First-principles data

crystal, space group, system, theory, result
antimony telluride, -, "Sb knock-on, tetradymite structure, bonded to 6 Te, 140-atom cell at 0 K, at r2SCAN+rVV10's lattice, kicked along [-0.84 1 -0.16 -0.28], 14° from pointing at a bonded neighbour, on a line that passes 0.8 Å from the Te atom 3.1 Å ahead, one trajectory after a recoil of 10.9 eV", r²SCAN molecular dynamics, distance of the struck atom from its site (at 7.9 fs) 0.33 Å; distance of the struck atom from its site (at 10.64 fs) 0.44 Å; distance of the struck atom from its site (at 16.19 fs) 0.66 Å; distance of the struck atom from its site (at 25.08 fs) 0.99 Å; distance of the struck atom from its site (at 36.42 fs) 1.30 Å; distance of the struck atom from its site (at 53.99 fs) 1.48 Å
GaP, F-43m, "recoiling P atom, bonded to 4 Ga, 144-atom cell at 0 K, kicked about 3° off [111], 68° from pointing at a bonded neighbour, on a line that passes 2.0 Å from the Ga atom 4.0 Å ahead, one trajectory after a recoil of 11.9 eV", r²SCAN molecular dynamics, distance of the struck atom from its site (at 3.93 fs) 0.34 Å; distance of the struck atom from its site (at 5.27 fs) 0.45 Å; distance of the struck atom from its site (at 8 fs) 0.67 Å; distance of the struck atom from its site (at 12.29 fs) 1.01 Å; distance of the struck atom from its site (at 18.35 fs) 1.45 Å; distance of the struck atom from its site (at 26.82 fs) 2.00 Å